Computed values

AgCrTiS4 (space group Imma)
functional: DFT-r2SCAN
highest spin moment of any atom: 3.021 μB

IrCu (space group R-3m), (11-20) surface, 6.7 Å film
functional: vdW-DF-cx
WF: 4.69 eV

SiO2, (100) surface slab, about 8 Å thick, with Se for the outermost O
functional: DFT-PBEsol
density of states within about 0.2 eV of the Fermi energy: 0.083 states/eV per atom

LaAgO2 (11-20) surface (space group R-3m, No. 166), 5.7 Å film
functional: DFT-PBEsol
CBM depth below vacuum: 1.69 eV

matlockite-type SrFBr (100) surface (space group P4/nmm, No. 129), 10.5 Å film
functional: DFT-PBEsol
computed direct gap Eg,dir: 4.260 eV

ScAlIn2O6 (space group R3)
functional: DFT (LDA)
remark: doubtful: it includes the strain energy of another functional's geometry
mixing enthalpy with respect to R3 ScAl3O6 and R3 ScIn3O6: 13.86 meV per atom

Mo2WAl (space group Imm2)
functional: PW91
remark: doubtful: it includes the strain energy of another functional's geometry
mixing enthalpy with respect to Immm Mo3Al and Immm W3Al: -10.23 meV per atom

AuCrO2 (space group R-3m, No. 166), neutral Cr monovacancy, 28-atom cell
functional: DFT-PBE
total magnetic moment per cell: 15 μB
highest spin moment of any atom: 2.495 μB

Ti2HfCN2 (space group I4mm), neutral Hf vacancy, 30-atom cell, from the pure elements
functional: DFT-PBEsol
formation energy: 4.72 eV

GaAlNAs (space group P3m1, No. 156)
functional: DFT-r2SCAN
mean atomic volume: 16.5 Å³ per atom

MgCd3HgTe5 (space group Imm2, No. 44)
functional: DFT (LDA)
directional harmonic mean hole mass ⟨1/mh*⟩⁻¹: 0.120 m_e

Hf3TiSSe7 (space group Cm), sheet, 2 layers
functional: PW91
CBM depth below vacuum: 5.31 eV